{"formula": "H/Si(110) surface, H-covered everywhere but the reaction site", "case": "reaction SiH4(g) → SiH3* + H* (dissociative adsorption) at two top atoms that surface each other across a trough (bare Si and bare Si), A = 1.25 nm² per surface cell", "xc": "r2SCAN+rVV10", "remark": "not checked against measurements", "adsorption energy prior to reaction, negative for binding [eV]": -0.18, "E(product) − E(separated reactants) [eV]": -2.36}
{"formula": "Si0.5Ge0.5(100), with OH on each dimer's Si and H on its Ge, on alternate sides of the row", "case": "reaction O-H* + MoO2Cl2 → O-MoO2Cl* + HCl (first ligand exchange), A = 1.22 nm² per surface cell", "xc": "rev-vdW-DF2//r2SCAN+rVV10", "remark": "not checked against measurements; one random arrangement of the alloy", "adsorption energy prior to reaction, negative for binding [eV]": -0.75, "E_rxn (separated products vs. separated reactants) [eV]": -0.45, "reaction energy to the adsorbed product state, referenced to the separated reactants, before desorption [eV]": -0.83, "desorption energy E_des (gaseous product) [eV]": 0.38}
{"formula": "otherwise clean AlN(101̄0) surface", "case": "reaction NH3(g) + H* → NH2* + H2(g) (exchange with a surface group; the molecule's H atom bonds to the surface group's H atom, and the rest of the molecule stays on the surface) at a surface Al atom, A = 1.23 nm² per surface cell", "xc": "ωB97M-V//r2SCAN+rVV10", "remark": "not checked against measurements", "adsorption energy prior to reaction, negative for binding [eV]": -2.05, "E_rxn (separated products vs. separated reactants) [eV]": -0.77, "reaction energy to the adsorbed product state, referenced to the separated reactants, before desorption [eV]": -1.05, "desorption energy E_des (gaseous product) [eV]": 0.28}
{"formula": "hydroxylated α-cristobalite SiO₂(101) (single silanols, 4.9 OH/nm²)", "case": "reaction O-AlMe2* + NH2 → O-AlMe(CH2)* + NH3 (hydrogen abstraction by a radical; following O-H* + AlMe3 → O-AlMe2* + CH4; the grafted Al is bonded to one O and one OH of the surface), in-plane supercell area of 1.63 nm²", "xc": "RPBE//r2SCAN+rVV10", "remark": "not checked against measurements; no other adsorption site was searched", "adsorption energy prior to reaction (negative values indicate binding) [eV]": -0.18}
{"formula": "(2×1)-reconstructed Ge(100) surface with each dimer atom capped by a single H", "case": "etch step (*Ge)2(*GeH)GeF + HF(g) → (*Ge)(*GeH)GeF2 + *GeH (HF breaking the Ge-Ge back bond), simulation cell of 1.28 nm²", "xc": "HSE06-D3(BJ)//r2SCAN+rVV10 with a ωB97M-V cluster correction", "remark": "not checked against measurements", "pre-reaction adsorption energy (negative = favorable) [eV]": -0.51, "energy change on forming the product from the separated reactants [eV]": 0.07}
{"formula": "a-HfO₂ with 6.7 F/nm²", "case": "ligand transfer F* + Al(CH3)3 → CH3* + AlF(CH3)2, which hands CH3 to a top Hf atom (originally bonded to 5 F and 1 O), surface area of 1.19 nm² per cell", "xc": "ωB97M-V//r2SCAN+rVV10", "remark": "not checked against measurements; one patch of a glass that a learned potential made; the surface is metastable, as it has a lower form", "pre-reaction adsorption energy, negative for a bound state [eV]": -1.21, "reaction energy at infinite separation of both reactants and products [eV]": 0.15, "reaction energy to the adsorbed products, referenced to the separated reactants, excluding desorption [eV]": -1.53, "desorption energy of the product molecule [eV]": 1.68}
{"formula": "hydroxylated α-Al2O3(0001), with 15.3 bridging OH per nm²", "case": "reaction O-H* + Zr(NEtMe)4 → O-Zr(NEtMe)3* + HNEtMe (first ligand exchange), 1.37 nm² cell", "xc": "ωB97M-V//r2SCAN+rVV10", "remark": "not checked against measurements", "adsorption energy prior to reaction, negative for binding [eV]": -1.40, "best-site reaction energy including product desorption, from separated reactants to separated products (best of the sites found) [eV]": -2.40, "reaction energy to the adsorbed product state, referenced to the separated reactants, before desorption [eV]": -0.94}
{"formula": "otherwise H-terminated 4H-SiC(112̄0)", "case": "reaction N2(g) → N2* (addition to dangling bonds; one N atom bonds to each site) at two top atoms that surface each other across a trough (bare Si and bare C), A = 1.07 nm² per surface cell", "xc": "rev-vdW-DF2//r2SCAN+rVV10", "remark": "not checked against measurements; one of the step's bonds has already formed", "adsorption energy prior to reaction, negative for binding [eV]": -0.55}